Calculated properties

In experiments on Mg2SiO4 (forsterite, Pnma), the bulk modulus is 128.6 GPa (298 K, adiabatic).
Q: What does r2SCAN meta-GGA give for orthorhombic magnesium orthosilicate (Mg2SiO4) (Pmma)?
A: The bulk modulus is 179 GPa.